First-principles data

BaTiO3/Sr0.5Pb0.5Hf0.75Ti0.25O3 interface, (001) orientation, at the in-plane lattice constant of Sr0.5Pb0.5Hf0.75Ti0.25O3 by a dielectric-dependent hybrid + spin-orbit coupling (remark: this method failed a lab check: barrier for electrons) => band offset CBM(Sr0.5Pb0.5Hf0.75Ti0.25O3) − CBM(BaTiO3) 0.953 eV
ScGa on Si(100) by r2SCAN => areal energy density of the interface -0.44 J/m^2